Calculated properties

According to r2SCAN meta-GGA, a Ga atom (bonded to 5 O at 1.90 to 2.02 Å) in a-InGaZnO<sub>4</sub> (cooling rate 3 K/ps) (undefected host, quenched structure no. 8) (remark: such values missed their lab check; a learned potential made the glass) has a gallium-71 quadrupolar coupling C_Q of 10.2 MHz and an EFG asymmetry parameter η of 0.33.